rev-vdW-DF2 gives BHF₂ adsorbed on the Ir(211) surface (remark: some starts fell apart, so it may be short-lived) a longest intra-adsorbate F-B bond length of 1.33 angstrom and a d_B–H of the adsorbed species of 1.20 angstrom.

non-spin-polarized r²SCAN+rVV10//rev-vdW-DF2 in VASP gives scission of surface-bound CHCC into surface-bound CH and C2 on W(110) (remark: the same calculation in rev-vdW-DF2 missed its lab check; these minima needn't be the lowest) an E_a,fwd (from the adjacent pre-TS minimum) of 0.336 eV and a reverse barrier from the local minimum just after the transition state of 1.132 eV.

r²SCAN with HSE06 band edges + a polaron self-interaction correction predicts that the point defect Cl_O in B-niobia [C2/c] (8f position, CN = 2 (Nb), average neighbour distance 1.94 Å) (remark: this method missed its lab check on levels) has a zero-phonon line for hole capture in charge state 0 of 3.50 eV, a Franck-Condon shift d_FC for capture of a hole by a center of charge 0 of 0.58 eV, an avg. phonon energy (h⁺ capture at q = 0) of 81 meV, a Huang–Rhys factor (lower bound) for hole capture in the 0 charge state of 7.1, a classical activation energy for non-radiative capture of a hole by the defect with charge 0 of 3.71 eV and a PL band width W(300 K) for hole capture by the 0 state of 0.53 eV.

ωB97M-V//ωB97X-D3(BJ) predicts that the gas-phase dissociative electron attachment e⁻ + iPrOH → CH3CHOH + CH3⁻ (parent molecule: isopropanol) (remark: not checked against measurements) has a thermochemical threshold at 0 K of 3.60 eV.

r²SCAN+rVV10 gives Sn(OtBu)4 adsorbed on hydroxylated α-Al2O3(0001), with 15.3 bridging OH per nm² (undissociated, 0.73 molecules/nm²) a surface deformation energy of 0.01 eV, an E_def(adsorbate) of 0.10 eV, an interaction energy between the distorted adsorbate and distorted surface of -1.03 eV and a non-local van der Waals contribution to the adsorption energy of -0.75 eV.

rev-vdW-DF2 gives H2S adsorbed on bare WC(0001), ending in W (coverage 1.14 per nm², intact) (remark: the same calculation in r2SCAN+rVV10 missed its lab check; at best metastable, as a reacted form is lower in r2SCAN+rVV10) an electronic adsorption energy ΔE_ads, exothermic negative of -1.18 eV.

r2SCAN meta-GGA predicts that an O atom (bonded to 1 In and 2 Ga at 1.86 to 2.17 Å) in a-InGaZnO (In:Ga:Zn = 3:2:1) (pristine structure from quench run 1) (remark: such values missed their lab check; a learned potential made the glass) has a ¹⁷O QCC (C_Q) of 5.15 MHz and an EFG asymmetry parameter η of 0.53.

r²SCAN on r²SCAN+rVV10 geometries gives the reaction Si-O + H2O → Si-OH + H-O of one molecule with one Si-O bond in organosilicate glass (SiCOH) with one methyl group to each Si (modelled as Si22C22O33H66) (at one 1.65 Å bond picked for a low transition state and for a low product, with the attacked Si bonded to 3 O and 1 C, and the leaving O to 2 Si at an angle of 128° to the bond) (remark: not checked against measurements; the glass is a bond-switching model) a pre-reactive complex energy relative to the separated reactants (free molecule and empty glass) of -0.28 eV.